Te2O2SeS (space group Pm, monoclinic); HSE06+D3; E_onset (α = 10 μm⁻¹) 3.209 eV; reflectance at 589 nm 24.80 %; n(589 nm) 2.984; absorption index k at 589 nm 0.000; n(193 nm) 1.553; absorption index k at 193 nm 1.933
SnTe2 (space group Pa-3, cubic), initial space group Pbca; LDA; energy relative to the pyrite phase 0.000 meV atom⁻¹